[GGA-PBEsol] RbCsAs2F8 in C2, monoclinic (remark: doubtful): hole effective mass (harmonic mean over directions) = 7.287 m0
[GLLB-SC] Cd6SSe2Te3 in P3m1, trigonal: hole effective mass (harmonic mean over directions) = 0.269 m0
[optB88-vdW] Lu2CsF7 in Cmmm, orthorhombic (remark: doubtful): hole effective mass (harmonic mean over directions) = 3.694 m0
[MN15-L] Al4BP5 in R3m, rhombohedral: hole effective mass (harmonic mean over directions) = 0.411 m0
[vdW-DF-cx] Bi2Au2RbCs3 in Pm, monoclinic: hole effective mass (harmonic mean over directions) = 1.190 m0
[TASK] CdLiKS2 in I-4m2, tetragonal: hole effective mass (harmonic mean over directions) = 1.181 m0
[GGA-PBEsol] Au2In2SeS3 in Cm: hole effective mass (harmonic mean over directions) = 0.874 m0, G_VRH = 8.07 GPa, VRH Young's modulus = 21.66 GPa, VRH Poisson's ratio = 0.342, polycrystalline longitudinal sound velocity = 2.289 km/s
[PBEsol+U] Ti2N2O in I4/mmm, tetragonal (remark: doubtful): hole effective mass (harmonic mean over directions) = 0.545 m0
[LDA] LaTeF in P4/nmm, tetragonal: hole effective mass (harmonic mean over directions) = 0.369 m0, G_VRH = 41.55 GPa, VRH Young's modulus = 106.8 GPa, C11 = 129.7 GPa, C12 = 59.80 GPa
[GGA-PBEsol] Mg4SSeTe2 in Cm, monoclinic (remark: doubtful): hole effective mass (harmonic mean over directions) = 0.429 m0
[mBJ] BaSbAsO6 in P312, trigonal (remark: doubtful): hole effective mass (harmonic mean over directions) = 3.561 m0
[GGA-PBEsol] AuYOSe in P4/nmm, tetragonal: hole effective mass (harmonic mean over directions) = 0.284 m0
[LDA] SrCaO4 in P2/c: hole effective mass (harmonic mean over directions) = 1.467 m0
[mTASK] Tl2MgSe4 in R-3m, rhombohedral: hole effective mass (harmonic mean over directions) = 1.885 m0
[rMGGAC] ZnMg5S2Te4 in Cm, monoclinic: hole effective mass (harmonic mean over directions) = 0.748 m0
[GGA-PBEsol] SrOF in C2/m, monoclinic (remark: doubtful): hole effective mass (harmonic mean over directions) = 6.712 m0
[GGA-PBEsol] Be2RbF5 in C2, monoclinic (remark: doubtful): hole effective mass (harmonic mean over directions) = 4.197 m0
[r²SCAN] Zn2Cd3SeS4 in Cm: hole effective mass (harmonic mean over directions) = 0.366 m0
[r²SCAN] MgNa2KH5 in Immm, orthorhombic: hole effective mass (harmonic mean over directions) = 1.064 m0
[SCAN] NaAg3SnSe4 in P-43m: hole effective mass (harmonic mean over directions) = 0.435 m0
[WC] NaPSe2 in R3m, rhombohedral (remark: doubtful: the gap is so narrow that the bands may be inverted): hole effective mass (harmonic mean over directions) = 0.584 m0
[SCAN+rVV10] RuLiBr4 in I-4, tetragonal (remark: doubtful): hole effective mass (harmonic mean over directions) = 2.792 m0
[OFR2] Pb2CdSnSe4 in R3m: hole effective mass (harmonic mean over directions) = 0.237 m0
[GGA-PBEsol] YGa4AlP6 in P3m1: hole effective mass (harmonic mean over directions) = 0.357 m0
[GGA-PBEsol] Ba3Bi2O8 in R-3m: hole effective mass (harmonic mean over directions) = 0.699 m0, G_VRH = 13.09 GPa, VRH Young's modulus = 36.85 GPa, C11 = 84.01 GPa, C12 = 37.87 GPa
[LDA] Zn2Cd2S3Se in R3m, rhombohedral: hole effective mass (harmonic mean over directions) = 0.279 m0, G_VRH = 23.96 GPa, VRH Young's modulus = 64.50 GPa, C11 = 105.3 GPa, C12 = 50.94 GPa
[mTASK] Cd3ZnSe2Te2 in Cmm2, orthorhombic: hole effective mass (harmonic mean over directions) = 0.325 m0
[r2SCAN+D3(BJ)-ATM] In2Si2S3O3 in P1, triclinic: hole effective mass (harmonic mean over directions) = 1.009 m0
[LDA] Al2TeSBr2 in P-1, triclinic: hole effective mass (harmonic mean over directions) = 1.066 m0
[BLYP] NaTlSSe in I212121 (remark: doubtful: it relaxed to a cell whose proportions differ from the given one's by over 8%): hole effective mass (harmonic mean over directions) = 0.541 m0
[r²SCAN] InAg4Y3S8 in C2/m, monoclinic: hole effective mass (harmonic mean over directions) = 0.574 m0
[MGGAC] Ga4BSb5 in I-4m2, tetragonal: hole effective mass (harmonic mean over directions) = 0.158 m0